Simulation summary

Within r2SCAN meta-GGA, a Sc_Al center in alpha-aluminum(III) oxide (charge state 0) (remark: such values missed their lab check, which had only other elements) is found to have an initial-state Al 2p binding-energy shift from the perfect crystal (one atom 2.8 Å from the defect's centre) of 0.00 eV, an initial-state Al 2p binding-energy shift from the perfect crystal (mean over 3 atoms 2.9 Å from the defect's centre) of 0.03 eV, an initial-state Al 2p binding-energy shift from the perfect crystal (mean over 2 atoms 3.2 Å from the defect's centre) of -0.03 eV and an initial-state Al 2p binding-energy shift from the perfect crystal (one atom 3.7 Å from the defect's centre) of 0.05 eV.

Within r2SCAN meta-GGA, an Alᵢ center in wurtzite aluminium nitride (charge state +3) (remark: such values missed their lab check, which had only other elements) is found to have an initial-state Al 2p binding-energy shift from the perfect crystal (one atom 0.0 Å from the defect's centre) of 3.15 eV, an initial-state Al 2p binding-energy shift from the perfect crystal (mean over 2 atoms 2.4 Å from the defect's centre, the lower in value of 2 sorts there) of 1.98 eV, an initial-state Al 2p binding-energy shift from the perfect crystal (one atom 2.4 Å from the defect's centre, the higher in value of 2 sorts there) of 2.14 eV, an initial-state Al 2p binding-energy shift from the perfect crystal (mean over 2 atoms 2.5 Å from the defect's centre) of 1.48 eV, an initial-state Al 2p binding-energy shift from the perfect crystal (one atom 2.7 Å from the defect's centre) of 1.62 eV and an initial-state Al 2p binding-energy shift from the perfect crystal (mean over 2 atoms 3.6 Å from the defect's centre) of 1.45 eV.